Computed values

Calculations on 2H-vanadium disulfide [P6<sub>3</sub>/mmc] with r2SCAN+D3(BJ) (remark: doubtful: a missing or small moment may come from starting with too little spin, or none) yield an energy relative to the 1T phase of -38.04 meV per atom. Calculations on titanium disulfide (TiS<sub>2</sub>) [P6<sub>3</sub>/mmc] with LDA (VWN) (remark: doubtful: it includes the strain energy of another functional's geometry) yield an energy relative to the 1T phase of 153.2 meV per atom. Calculations on platinum ditelluride (PtTe<sub>2</sub>) [Pa-3] with SCAN (remark: doubtful: it includes the strain energy of another functional's geometry) yield an energy relative to the 1T phase of 171.5 meV per atom. With optB88-vdW, we obtain for palladium diselenide (PdSe<sub>2</sub>) [P6<sub>3</sub>/mmc] (remark: doubtful: it includes the strain energy of another functional's geometry) an energy relative to the 1T phase of 257.6 meV per atom. Calculations on titanium diselenide (TiSe<sub>2</sub>) [Pa-3] with HSE06+D3(BJ) (remark: doubtful: it includes the strain energy of another functional's geometry) yield an energy relative to the 1T phase of 327.4 meV per atom. With RPA@r2SCAN, we obtain for titanium ditelluride (TiTe<sub>2</sub>) [P6<sub>3</sub>/mmc] an energy relative to the 1T phase of 100.5 meV per atom. With MACE-MPA-0 (machine-learned potential), we obtain for niobium diselenide (NbSe<sub>2</sub>) [Pa-3] (remark: doubtful: it includes the strain energy of another functional's geometry) an energy relative to the 1T phase of 411.7 meV per atom. Calculations on chromium disulfide (CrS<sub>2</sub>) [I-42d] with DFT-LDA (remark: doubtful: it includes the strain energy of another functional's geometry) yield an energy relative to the 1T phase of 277.0 meV per atom.